Computed values

Crystal  Functional  Remark  Result
TaRhTe$_{4}$ (2L)  r2SCAN+rVV10  -  normal interface stiffness (K$_{nn}$) 54.8 GPa/nm; shear stiffness per unit area 18.8 GPa/nm; vertical gap between the layers' outermost atomic centres 2.77 Å
bilayer CaTeO3  r2SCAN+rVV10  this method failed a lab check: normal stiffness  normal interface stiffness (K$_{nn}$) 67.6 GPa/nm
SrThBr$_{6}$ (2L)  r2SCAN+rVV10  this method failed a lab check: normal stiffness  normal interface stiffness (K$_{nn}$) 108 GPa/nm
TiBr$_{2}$ (2L)  r2SCAN+rVV10  this method failed a lab check: normal stiffness  normal interface stiffness (K$_{nn}$) 42.5 GPa/nm